Calculated properties

Crystal & System & Functional & ⁷⁵As nuclear quadrupole coupling constant [MHz] & net unpaired spin inside the atomic Voronoi polyhedron [electrons] \\
\hline
zinc-blende GaAs & Zr_Ga, charge 0, spin 1/2, about D2 symmetry, nucleus: As with 4 Ga at 2.44 to 2.46 Å, 6.2 Å from the atom with the most spin, mean of 4 alike & DD-PBE0 on HSE06 geometries & -4.58 & 0.003 \\